Formula	Space group	System	Method	Work function [eV]
TiTa2NbC4	P4/mmm	(110) surface, 11.0 Å film	HSE06	3.57